Compound; System; Method; Remark; Three-dimensional diffusion barrier [eV]
SiC; As migration by the vacancy mechanism, 3C, on Si's site, paired with a vacancy of Si, charge 0, unpaired electrons: 1; DFT-r2SCAN; this method missed its lab check; 4.34